a wurtzite-type ZnO(0001) capacitor with Hf-terminated HfN(111) electrodes at zero bias (8 cation planes thick, rock-salt HfN strained to fit the film, single domain) was studied in r2SCAN+rVV10 (remark: not checked against measurements; an interface reacted), where its out-of-plane strain at the film centre with respect to bulk constrained to the same in-plane lattice equals 0.0 %.